Calculated properties

## BiLa2O2 (space group I4/mmm), shear strain of +2.25% between the [001] and [100] directions
r²SCAN results
density of states within about 0.2 eV of the Fermi level: 0.154 states/eV per atom
energy relative to the unstrained cell: 0.864 meV/atom
shear stress: 0.520 GPa

## Mo3Pd (space group Pm-3n)
PET-OMat-S (machine-learned potential) results
energy of formation: 0.08 eV per atom

## AgMgBa (space group P4/nmm)
HISS results
remark: without LO-TO splitting
top optical phonon: 189 cm⁻¹

## Zn2NiCoZr2Sc2 (space group I4mm), at p = 8 GPa
PET-OMat-S (machine-learned potential) results
volume: 16.1 Å³ per atom

## SnRuCo2 (space group Fm-3m)
GGA-PBEsol results
density of states within about 0.2 eV of the Fermi level: 1.397 states/eV per atom
mean Fermi velocity: 2.209 10⁵ m/s
spin polarisation near the Fermi level: -63.98 %
largest spin moment on one atom: 1.460 μB

## AlGa2B3N2P4 (space group Cm)
PBEsol+D3(BJ) results
remark: doubtful: the gap is so narrow that the bands may be crossed or inverted
calculated smallest direct gap: 0.075 eV

## Au4Pd2Sr (space group I4/mmm)
r²SCAN results
volume: 19.2 Å³ per atom

## mazorite (Ba3P2O8), shear strain of +2.25% between the [1-100] and [11-20] directions
r²SCAN results
mean distance to the nearest neighbour: 1.807 Å
shortest distance from P to its first shell of neighbours: 1.537 Å
longest distance from P to its first shell of neighbours: 1.553 Å

## Sr3BaO4 (space group Pm-3m)
HSE results
volume: 18.2 Å³ per atom

## Nb5TaHf2S12 (space group P1)
r²SCAN results
volume: 21.4 Å³ per atom

## Zn3MnSe4 (space group P-42m)
GGA-PBEsol results
energy of formation: -0.56 eV per atom

## Ag2Pd6B (space group Fm-3m)
PET-MAD-S 1.6 (machine-learned potential) results
remark: without LO-TO splitting
top optical phonon: 529 cm⁻¹

## GaCsAsH (space group P3m1)
GGA-PBEsol results
remark: doubtful: two programs disagree under PBEsol
hole mass (harmonic mean over directions): 0.887 m_e

## GaSc2YN4 (space group R3m)
GGA-PBEsol results
density: 5.512 g/cm³
mean distance to the nearest neighbour: 2.233 Å
lattice constant a: 3.212 Å
lattice constant c: 30.81 Å
mean distance from the Ga site to its 6 nearest neighbours: 2.191 Å

## TiIn2ZnO6 (space group R3)
GW (G₀W₀@PBE) results
calculated band gap: 3.60 eV

## Ba4O3 (space group P-43m)
r²SCAN results
mean electron mass: 0.30 electron masses

## Zn3CdSe2STe (space group Cm)
HSE results
calculated band gap: 1.79 eV

## In6P3As2Sb (space group Pmm2)
r²SCAN results
lowest optical phonon at the zone centre (negative if imaginary): 35.96 cm⁻¹
mean lattice thermal conductivity at 300 K: 15.20 W/(m K)
mean lattice thermal conductivity at 300 K with a single isotope of each element: 15.25 W/(m K)

## CrV4 (space group I4/m)
HSEsol results
density of states within about 0.2 eV of the Fermi level: 0.969 states/eV per atom

## Al2GaIn2P5 (space group I-4m2)
GFN1-xTB (tight binding) results
elastic constant C44: 39.16 GPa
Poisson's ratio (Hill average): 0.308
Vickers hardness (empirical estimate): 4.719 GPa
longitudinal speed of sound in a polycrystal: 5.593 km/s
transverse speed of sound in a polycrystal: 2.945 km/s
elastic Debye temperature: 342.7 K

## MgCsH3 (space group R-3m)
GGA-PBEsol results
mean electronic relative permittivity: 3.856
long-wavelength refractive index (mean over directions): 1.964
birefringence (extraordinary less ordinary index): 0.008

## NaYSSe (space group Cmm2), lattice parameters set to YAgSSe values
r²SCAN results
remark: without LO-TO splitting
top optical phonon: 405 cm⁻¹

## CdI2-type hafnium disulfide, +1% (0001) biaxial strain
r²SCAN+D3(BJ) results
volume: 22.5 Å³ per atom

## RuLaGe (space group P4/nmm)
DFT-LDA results
density of states within about 0.4 eV of the Fermi level: 0.713 states/eV per atom

## RuCu (space group I41/amd)
GGA-PBEsol results
elastic constant C13: 223.0 GPa
elastic constant C33: 343.8 GPa
elastic constant C44: 113.8 GPa
Drude plasma energy (mean over directions): 5.280 eV
Drude plasma energy (in the basal plane): 5.583 eV
Drude plasma energy (along c): 4.616 eV

## CaB2ZrS3O3 (space group P1)
r²SCAN results
static permittivity: 11.3

## KRb3Te2 (space group P-4m2)
r²SCAN results
mean electron mass: 0.32 electron masses

## AcSr2NaTe2Se2 (space group P2/m), +2% strain applied along the [010] axis
GGA-PBEsol results
lowest optical phonon at the zone centre (negative if imaginary): 41.80 cm⁻¹

## CuNa4KO2Se (space group P4/mmm), +3% strain applied along the [001] axis
HSEsol results
calculated band gap: 2.62 eV

## Nb6TiZr2 (space group Fmmm), at p = 6 GPa
r²SCAN+D3(BJ) results
volume: 17.9 Å³ per atom

## Zn2MgSeTe2 (space group Imm2), shear strain of +6.75% between the [100] and [010] directions
PET-OMat-S (machine-learned potential) results
energy relative to the unstrained cell: 5.022 meV/atom
shear stress: 0.838 GPa

## NbTaCs2O6 (space group R3m)
r²SCAN results
mean electron mass: 1.70 electron masses